Formula & Space group & System & Theory & Remark & Result \\
\hline
baddeleyite-type hafnium(IV) oxide & - & complex formed by a W-for-Hf substitution and a Sc-for-Hf substitution (W$_{Hf}$–Sc$_{Hf}$), minimum-energy configuration at every charge state & r²SCAN & not checked against measurements & Ω$_{rel}$ at q = 0 -4.1 Å³ \\
diamond cubic Si & Fd-3m & Zn on Si's site next to interstitial Co, in its lowest form at each charge & DD-r2SCAN & the spin is unsure & ΔV$_{rel}$ (q = +1, E$_F$ = E$_V$) 4.6 Å³; relaxation volume in charge state +1 with the Fermi level at the conduction band minimum 1.8 Å³; change in formation energy per unit tensile biaxial strain in the (001) plane for charge state +1 with the Fermi level at the valence band maximum -36 meV/%; strain sensitivity of the defect formation energy under [110] uniaxial tensile stress, signed minimum over orientations (q = +1, Fermi level at VBM) -52 meV/%; upper limit over orientations of the formation energy vs. tensile strain slope, uniaxial stress along [110], charge +1, Fermi energy at the valence band edge 19 meV/% \\
wurtzite gallium mononitride & P6$_3$mc, No. 186 & complex formed by a N vacancy and a Mn-for-Ga substitution (V$_{N}$–Mn$_{Ga}$), minimum-energy configuration at every charge state & DD-r2SCAN & not checked against measurements & ΔV$_{rel}$ (q = -1, E$_F$ = E$_V$) -1.3 Å³; relaxation volume in charge state -1 with the Fermi level at the conduction band minimum -7.3 Å³; change in formation energy per unit tensile biaxial strain in the (001) plane for charge state -1 with the Fermi level at the valence band maximum 65 meV/%; strain sensitivity of the defect formation energy under [100] uniaxial tensile stress, signed minimum over orientations (q = -1, Fermi level at VBM) -28 meV/%; upper limit over orientations of the formation energy vs. tensile strain slope, uniaxial stress along [100], charge -1, Fermi energy at the valence band edge 47 meV/% \\
4H-carborundum & - & complex formed by interstitial N and a S-for-C substitution (N$_{i}$–S$_{C}$), minimum-energy configuration at every charge state & r²SCAN & not checked against measurements & ΔV$_{rel}$ (q = +1, E$_F$ = E$_V$) 19.7 Å³; relaxation volume in charge state +1 with the Fermi level at the conduction band minimum 20.0 Å³; change in formation energy per unit tensile biaxial strain in the (001) plane for charge state +1 with the Fermi level at the valence band maximum -705 meV/%; strain sensitivity of the defect formation energy under [100] uniaxial tensile stress, signed minimum over orientations (q = +1, Fermi level at VBM) -370 meV/%; upper limit over orientations of the formation energy vs. tensile strain slope, uniaxial stress along [100], charge +1, Fermi energy at the valence band edge -124 meV/% \\
zinc-blende indium monophosphide & F-43m, No. 216 & Ga-for-P substitution (Ga$_{P}$), minimum-energy configuration at every charge state & HSE06 & - & ΔV$_{rel}$ (q = -1, E$_F$ = E$_V$) 10.4 Å³; relaxation volume in charge state -1 with the Fermi level at the conduction band minimum -3.8 Å³; change in formation energy per unit tensile biaxial strain in the (001) plane for charge state -1 with the Fermi level at the valence band maximum -42 meV/%; strain sensitivity of the defect formation energy under [110] uniaxial tensile stress, signed minimum over orientations (q = -1, Fermi level at VBM) -40 meV/%; upper limit over orientations of the formation energy vs. tensile strain slope, uniaxial stress along [110], charge -1, Fermi energy at the valence band edge -2 meV/% \\
theta-aluminum(III) oxide & - & complex formed by interstitial H and a Hf-for-Al substitution (H$_{i}$–Hf$_{Al}$), minimum-energy configuration at every charge state & r²SCAN & not checked against measurements & ΔV$_{rel}$ (q = -1, E$_F$ = E$_V$) 15.6 Å³; relaxation volume in charge state -1 with the Fermi level at the conduction band minimum 8.4 Å³ \\